Calculated properties

Task: estimate the TASK result for a Si dangling bond (backed by three Si, a centre of the Pb family) with added SH near the interface of Si$_{4}$O$_{5}$N$_{2}$ layer on Si(001) (0.9 angstroms inside the silicon from interface 1) (remark: one site in one model; one charge is only metastable; a lower structure may be missing; the passivant also bonds to other atoms; the same calculation in HSE06 missed its lab check).
Answer: (+1/0) charge transition level above the Si VBM -1.83 eV

Task: estimate the HISS result for interstitial hydrogen near the SiO$_{2}$/Si(111) heterointerface (on the a-SiO$_{2}$ side, 5.2 Å from interface 1, bonds to H: 1 at charge +1, 1 at charge -1) (remark: one site in one model; its rebonding leaves an atom further out short of a bond; the defect moves or rebonds away from this site; the same calculation in HSE06 missed its lab check).
Answer: (+1/0) charge transition level above the Si VBM 0.36 eV and (0/-1) charge transition level above the Si VBM 1.27 eV

Q: What does DFT-HSE06 give for the (V_O + F) complex near the interface of a HfO$_{2}$/SiO$_{2}$ stack on a Si(001) substrate (in amorphous SiO$_{2}$, 0.1 Å from interface 1, where the upper (001) face of Si meets SiO$_{2}$) (remark: one site in one model; a metastable level; this method missed its lab check)?
A: The (+1/0) charge transition level above the Si VBM is 0.95 eV and the (0/-1) charge transition level above the Si VBM is 0.85 eV.